Computed values

Ba3 Pt2 Sb3 (space group Cmcm) by r2SCAN+rVV10 → Im ε_inter at ħω = 0.5 eV 25, Im ε_inter at ħω = 0.75 eV 16, Im ε_inter at ħω = 1 eV 12, Im ε_inter at ħω = 1.25 eV 11, Im ε_inter at ħω = 1.5 eV 7.6, Im ε_inter at ħω = 2 eV 7.1